Computed values

crystal & space group & system & method & result \\
\hline
Sc$_5$Ge$_4$ & No. 62 & spin-unpolarized & r2SCAN meta-GGA & V/N 19.8 A^3/atom \\
Cs$_2$In$_7$Sb & No. 115 & - & Eliashberg theory (on r2SCAN's linear response, with PBEsol's spin-orbit correction) & clean-limit coherence length (r2SCAN, with any SOC correction) 279 nm; λ$_{ep}$⟨(ħω)²⟩ in r²SCAN, including any correction for spin–orbit coupling 51 meV²; Allen–Dynes logarithmic average frequency 6.7 meV \\